DFT results

Na3YIBr5 (Fdd2), temperature: 1200
functional: PET-MAD, by classical dynamics at 300 K
linear thermal expansion at 300 K in dynamics under a universal potential: 48.5 10⁻⁶/K